Computed values

HISS predicts that neutral V_La in Pd4La2Sb3As (space group P-4m2) (supercell of 30 atoms) has a mean density of states in a window of roughly ±0.4 eV centred on EF of 0.358 states/eV per atom.

MS1 predicts that Mo4Ta4Si4BC11 (space group P3m1) has a mean density of states in a window of roughly ±0.4 eV centred on EF of 0.414 states/eV per atom.

r2SCAN-L predicts that TaZrO4 (space group P2_1/c) has a mean density of states in a window of roughly ±0.4 eV centred on EF of 0.489 states/eV per atom.

vdW-DF-C09 predicts that PtLu2 (space group Pnma) has a mean density of states in a window of roughly ±0.4 eV centred on EF of 0.850 states/eV per atom.

LDA gives Pd_Mn in Heusler GaMnCo2 (1/8 substitution) a mean density of states in a window of roughly ±0.4 eV centred on EF of 0.804 states/eV per atom, a near-EF spin polarization of 40.97 % and a maximum local spin moment of 2.640 μB.

SG4 gives Ta3Li2N5 (space group C2/m) a mean density of states in a window of roughly ±0.4 eV centred on EF of 0.174 states/eV per atom.

GGA-PBEsol gives CmO2 (space group Fm-3m) (remark: doubtful) a mean density of states in a window of roughly ±0.4 eV centred on EF of 0.634 states/eV per atom and a near-EF spin polarization of 100 %.

r²SCAN gives CoTi (space group Pm-3m) a mean density of states in a window of roughly ±0.4 eV centred on EF of 0.647 states/eV per atom, a near-EF spin polarization of 63.16 % and a maximum local spin moment of 1.286 μB.

r2SCAN+rVV10+SOC gives Pb_Al in Al4Zn3Ba (space group P4/mmm) (1/16 substitution) a mean density of states in a window of roughly ±0.4 eV centred on EF of 0.309 states/eV per atom.

GGA-PBEsol predicts that CaPt2AuO6 (space group C2/m) has a mean density of states in a window of roughly ±0.4 eV centred on EF of 0.281 states/eV per atom.

MS1 gives neutral V_Ca (site 3 of 4) in Sn2Ca7GeN2 (space group Cmmm) (supercell of 24 atoms) a mean density of states in a window of roughly ±0.4 eV centred on EF of 0.396 states/eV per atom.

GGA-PBEsol predicts that ZrAl8B18 (space group C2/c) (middle pair) has a mean density of states in a window of roughly ±0.4 eV centred on EF of 0.142 states/eV per atom and a pair binding energy (negative = bound) of 0.110 eV.

r2SCAN+SOC gives neutral Zr_Ti in AlTiZrSc (space group P4/nmm) (supercell of 32 atoms) a mean density of states in a window of roughly ±0.4 eV centred on EF of 0.952 states/eV per atom.

SCAN predicts that GeSi3C3Sn (space group P3m1) has a mean density of states in a window of roughly ±0.4 eV centred on EF of 0.114 states/eV per atom.

r²SCAN gives a vanadium substitutional on tin in SnFe3 (space group P6_3/mmc) (1/6 substitution) (remark: doubtful) a mean density of states in a window of roughly ±0.4 eV centred on EF of 0.687 states/eV per atom, a near-EF spin polarization of -45.34 %, a net spin magnetization integrated over the cell of 41.95 μB and a maximum local spin moment of 2.555 μB.

SG4 gives RhW2Ti3 (space group P4/mmm) a mean density of states in a window of roughly ±0.4 eV centred on EF of 0.957 states/eV per atom.